DFT results

compound, theory, result
gas-phase reaction SiCl2F2 → SiClF2 + Cl, r²SCAN-D4//PBE0-D3(BJ), reaction enthalpy at 298 K 468.6 kJ/mol
surface step H2* + I* → HI* + H* over Si-terminated Mo3Si(110), rev-vdW-DF2, H-H distance in the transition state (breaking bond) 2.08 Å; H-I distance in the transition state (forming bond) 1.66 Å; magnitude of the transition state's imaginary frequency (rigid slab) 45 cm-1; net Bader charge on the adsorbate in the transition state -0.27 e; zero-point correction to the forward barrier -0.08 eV